ZrMoSi (001) surface (Pnma, orthorhombic), t<sub>film</sub> = 16.3 Å | DFT (r2SCAN) | ⟨d<sub>NN</sub>⟩ 2.592 angstrom | separation of the film's two opposite outermost atomic planes 14.82 angstrom | closest atom–atom distance 2.495 angstrom
Sr<sub>2</sub>Ga<sub>3</sub> (C2/c, monoclinic), germanium-for-gallium substitution (site 3 of 3), 1 in every 18 substituted | DFT (LDA) | density of states within about 0.4 eV of the Fermi energy 0.543 states/eV per atom
TiTaGe (I4/mmm, tetragonal) | vdW-DF3-opt1 | density of states within about 0.4 eV of the Fermi energy 0.641 states/eV per atom
Sr<sub>4</sub>Pd<sub>8</sub>BiSb<sub>3</sub> (Fmm2, orthorhombic) | DFT (r2SCAN) | average nearest-neighbor distance around Sb (CN = 6) 2.723 angstrom
ordered Cd<sub>0.75</sub>Zn<sub>0.25</sub>Te (Pmc2<sub>1</sub>, orthorhombic), neutral tellurium vacancy defect (site 4 of 4), 32 atoms per supercell, pure elements as reference | PET-OMAD-S (machine-learned potential) | energy of formation 2.64 eV
Co<sub>5</sub>Ni<sub>2</sub>, (001) slab, ~11 Å slab cut parallel to the {210} planes of the cubic parent structure | hybrid DFT (HSE06) (remark: doubtful: the run may have ended in a false, metastable or unconverged electronic or spin state) | magnetic moment 1.65 μB/atom
CuSiO<sub>3</sub> (copper metasilicate) (Pmma, orthorhombic), magnesium-for-silicon substitution, x_Mg = 12.5% | PBEsol+DMFT (remark: not the ground state; doubtful: the run may have ended in a false, metastable or unconverged electronic or spin state) | largest long-lived d-shell local moment in the paramagnetic state 0.905 Bohr magnetons | largest instantaneous d-shell magnetic moment 0.962 Bohr magnetons
monoclinic NiCo<sub>2</sub>Se<sub>4</sub> (001) surface (C2/m, monoclinic), t<sub>film</sub> = 10.5 Å | DFT (PBEsol) | surface energy per unit area 1.30 J m-2
alpha-quartz silica, antimony-for-silicon substitution, x_Sb = 11.1% | mBJ | net spin magnetic moment per cell 1 Bohr magnetons | maximum site-projected spin moment 0.253 Bohr magnetons
NaFeP (P4/nmm), (101) surface, 9.8 Å film | DFT (PBEsol) | magnetic moment 0.13 μB/atom
Ca<sub>2</sub>PdZn<sub>4</sub>Si<sub>3</sub> (P-4m2, tetragonal), sodium-for-calcium substitution, 1 in every 8 substituted | MACE-MPA-0 (machine-learned potential) | substitutional energy 1.41 eV
HfZr<sub>2</sub>PtTe<sub>8</sub> (P3m1, trigonal), neutral tellurium vacancy defect (site 3 of 8), cell size N<sub>atoms</sub> = 36 | HSE06+D3(BJ) | density of states within about 0.4 eV of the Fermi energy 0.301 states/eV per atom
Pd<sub>2</sub>AgCu<sub>3</sub>, (101) slab, ~8 Å thick ({310} of the parent cubic lattice), outermost Cu replaced by Ni | HISS | density of states within about 0.2 eV of the Fermi energy 0.189 states/eV per atom | spin polarization near E<sub>F</sub> 0.01 % | maximum site-projected spin moment 0.993 Bohr magnetons
ZrSnS4 (C2/m), sheet, 1 layer | DFT (LDA) | ionisation energy 6.85 eV
YRhAl4Ge2 (R-3m), (11-20) surface, 6.1 Å film | HSEsol | work function 4.43 eV
FePtPdNi (Amm2, orthorhombic), neutral nickel vacancy defect (site 1 of 2), 32 atoms per supercell, pure elements as reference | DFT (PBEsol) | energy of formation 1.60 eV